DFT results

According to r2SCAN+rVV10, epitaxial Ru strained to the in-plane lattice of Ni(110) (1 ML film) has a Φ of 4.67 eV, a shortest interfacial bond length to substrate Ni of 2.47 Å, a q_Bader per atom (first layer) of -0.04 e, an abs(m_s) per atom in the topmost layer, Hirshfeld partitioning of 1.08 μB and a top-layer d-band centroid relative to the Fermi energy of -1.64 eV.

At the RPBE on rescaled r2SCAN geometries level, an unsupported (110) film with a thickness of 0.21 nm, made of cubic RuSi (No. 221) (1 ML, T = 300 K, I ∥ [1-10]) (remark: not checked against measurements) shows a ballistic electrical conductance per unit transverse length of 3.92 G₀/nm, a Sharvin conductance per unit cross section G_Sh/A of 1.46 ×10¹⁵ S/m², a ballistic conductance per area normalized to the bulk value of 3.30, a σ/σ_bulk (same constant τ) of 2.93 and a majority-spin ballistic conductance fraction G_maj/(G_maj + G_min) of 53 %.

According to r2SCAN, interstitial H near the interface of amorphous SiO2 on amorphous InGaZnO4 (1.9 Å into the amorphous InGaZnO4 from interface 2, bonded to 1 O at charge +1, bonded to 1 O at charge -1) (remark: one site in one model; shallow levels aren't counted) has a charge state stable throughout the band gap of amorphous InGaZnO4 of 1 e.

According to PBEsol + non-self-consistent spin-orbit coupling on rescaled r2SCAN geometries, cubic W (No. 229) (remark: not checked against measurements) has a bulk ballistic G/A along [001] (T = 300 K) of 0.890 ×10¹⁵ S/m².